Simulation summary

r2SCAN+rVV10 run on one Mo atom on suspended single-layer 1T-TiS2 with a closest-spaced pair of V_S, one per face (remark: not checked against measurements; the empty opening is metastable; assumes that the spin changes freely; a lower state that displaces an atom of the sheet isn't counted) finished: energy barrier for passing through the monolayer from its lowest-energy site = 1.39 eV
r2SCAN+rVV10 run on single molybdenum atom on free-standing graphene with a divacancy whose 4 rim atoms alternate N, O, N, ... (remark: not checked against measurements; leaving the opening costs more; a lower state that displaces an atom of the sheet isn't counted) finished: energy barrier for passing through the monolayer from its lowest-energy site = 1.45 eV
RPBE on r2SCAN+rVV10 geometries run on one Mo atom on free-standing monolayer h-BN with a 21.8° tilt boundary of pentagons and heptagons, with N-N bonds (remark: not checked against measurements; the highest hop lies on one face, not in the crossing) finished: energy barrier for passing through the monolayer from its lowest-energy site = 2.58 eV
r2SCAN+rVV10 run on single Ir atom on unsupported 1H-phase MoSe2 monolayer with one substitutional O at an upper-face Se site (remark: not checked against measurements) finished: energy barrier for passing through the monolayer from its lowest-energy site = 1.60 eV
rev-vdW-DF2 on r2SCAN+rVV10 geometries run on one Hf atom on free-standing monolayer 1H-MoSe2 with one Mo vacancy (remark: not checked against measurements; leaving the opening costs more) finished: energy barrier for passing through the monolayer from its lowest-energy site = 6.42 eV
r2SCAN+rVV10 on rev-vdW-DF2 geometries run on single Y atom on free-standing monolayer 1H-TaS2 with a single Ta vacancy (remark: not checked against measurements; leaving the opening costs more; noisy, as this method makes the sheet falsely magnetic) finished: energy barrier for passing through the monolayer from its lowest-energy site = 2.01 eV
r2SCAN+rVV10 run on single Ni atom on freestanding pristine monolayer GaSe (remark: not checked against measurements) finished: energy barrier for passing through the monolayer from its lowest-energy site = 1.51 eV
HSE06+rVV10 on r2SCAN+rVV10 geometries run on one Y atom on free-standing pristine monolayer GaS (remark: not checked against measurements; assumes that the spin changes freely; a lower state that displaces an atom of the sheet isn't counted) finished: energy barrier for passing through the monolayer from its lowest-energy site = 1.69 eV
RPBE on r2SCAN+rVV10 geometries run on one Re atom on a free-standing pristine MoTe2 monolayer with the trigonal prismatic 1H structure (remark: not checked against measurements) finished: energy barrier for passing through the monolayer from its lowest-energy site = 3.28 eV
rev-vdW-DF2 on r2SCAN+rVV10 geometries run on single Re atom on freestanding pristine monolayer InSe (remark: not checked against measurements; may not be converged) finished: energy barrier for passing through the monolayer from its lowest-energy site = 3.28 eV
rev-vdW-DF2 on r2SCAN+rVV10 geometries run on single Rh atom on free-standing monolayer 1H-MoS2 with a single Mo vacancy (remark: not checked against measurements; assumes that the spin changes freely; leaving the opening costs more) finished: energy barrier for passing through the monolayer from its lowest-energy site = 3.54 eV
rev-vdW-DF2 on r2SCAN+rVV10 geometries run on single W atom on unsupported 1H-phase WSe2 monolayer with one substitutional O at an upper-face Se site (remark: not checked against measurements; the top is a crossing of two electronic states; assumes that the spin changes freely; a lower state that displaces an atom of the sheet isn't counted) finished: energy barrier for passing through the monolayer from its lowest-energy site = 2.63 eV